DFT results

Crystal; Symmetry; Functional; DOS effective mass m_d* of the conduction band [m_0]; N_C (300 K) [per cm³]; ΔE to next CB (same spin) [eV]; Hole effective mass [m_0]; DOS effective mass m*_DOS (holes) [m_0]; N_v at 300 K [per cm³]
Fr2NpS4; I4/mmm, no. 139; r²SCAN+rVV10; 9.5; 7.3e+20; 0.00; 1.5; 3.6; 1.7e+20